Computed values

Q: What does TM give for Mn substituting for P (site 2 of 2) in CdP2 (Pna21) (1 in 16)?
A: The total magnetization of the cell is 4 μ_B and the maximum atom-resolved spin moment is 3.628 μ_B.

Q: What does r2SCAN meta-GGA give for Cd substituting for Al in AgAuAl2O4 (P-6m2) (1 in 8) (remark: doubtful: the moment doesn't fit the electron count, so bands are partly filled on this k-mesh)?
A: The total magnetization of the cell is 0.787 μ_B and the maximum atom-resolved spin moment is 0.135 μ_B.

Task: estimate the optB88-vdW+U+SOC result for Ag-site vanadium in delafossite silver aluminum oxide (R-3m) (1 of 7 replaced).
Answer: total magnetization of the cell 2 μ_B, maximum atom-resolved spin moment 2.011 μ_B and largest magnitude of the atomic orbital moment μ_L 0.006 μ_B

Task: estimate the optB88-vdW result for Li substituting for Na in NaLa2RuO6 (P21/c) (1 in 4) (remark: not the ground state).
Answer: total magnetization of the cell 12 μ_B and maximum atom-resolved spin moment 1.841 μ_B

Task: estimate the DFT (PBEsol) result for the neutral point defect P_i in RbVP2S7 (C2) (33-site supercell).
Answer: total magnetization of the cell 5 μ_B and maximum atom-resolved spin moment 1.629 μ_B

Q: What does N12 give for a neutral O interstitial in Ga2MnWO8 (Cmmm) (24-atom cell)?
A: The total magnetization of the cell is 6 μ_B and the maximum atom-resolved spin moment is 2.578 μ_B.

Task: estimate the r2SCAN meta-GGA result for the point defect Ru_Cr in CrIr3 (Pm-3m) (1 of 8 replaced) (remark: doubtful).
Answer: total magnetization of the cell 11.3 μ_B

Task: estimate the DFT (PBEsol) result for the neutral point defect Pd_Br in K5PdO2Br (P4/mmm) (36-site supercell).
Answer: total magnetization of the cell 1 μ_B and maximum atom-resolved spin moment 0.115 μ_B

Task: estimate the LDA+U result for the point defect Pb_Bi in a sheet of NiBi2F8 (1 of 6 replaced) (remark: not the ground state).
Answer: total magnetization of the cell 7 μ_B and maximum atom-resolved spin moment 1.811 μ_B

Task: estimate the r2SCAN+D3(BJ) result for the point defect Li_Nb in fergusonite yttrium niobate (1 of 8 replaced).
Answer: total magnetization of the cell 4 μ_B and maximum atom-resolved spin moment 0.780 μ_B

Q: What does r2SCAN meta-GGA give for the point defect Rb_Ba in Ba3W2O9 (R-3c) (1 of 6 replaced)?
A: The total magnetization of the cell is 1 μ_B and the maximum atom-resolved spin moment is 0.670 μ_B.

Q: What does HSE06+SOC give for the point defect Er_Al in In3Ga2AlAs6 (Pm) (1 of 4 replaced) (remark: doubtful)?
A: The total magnetization of the cell is 2.867 μ_B, the maximum atom-resolved spin moment is 2.848 μ_B and the largest magnitude of the atomic orbital moment μ_L is 3.781 μ_B.

Q: What does r2SCAN+rVV10 give for a neutral Sb-on-In antisite in InAl3As2Sb2 (R3m) (32-atom cell)?
A: The total magnetization of the cell is 0.074 μ_B and the maximum atom-resolved spin moment is 0.020 μ_B.

Task: estimate the BLYP result for the neutral point defect V_P in Cs2Al2P2O9 (P-1) (45-site supercell).
Answer: total magnetization of the cell 1.002 μ_B and maximum atom-resolved spin moment 0.480 μ_B

Task: estimate the WC result for the point defect Lu_Ag in tetragonal AIS (25% Lu-doped) (remark: doubtful).
Answer: total magnetization of the cell 0.005 μ_B

Task: estimate the DFT (PBEsol) result for the point defect Sn_P in In2Al2PAs3 (P-4m2) (1 of 4 replaced) (remark: doubtful: the k-mesh, or the interpolation on it, may be too coarse).
Answer: total magnetization of the cell 0.247 μ_B and maximum atom-resolved spin moment 0.050 μ_B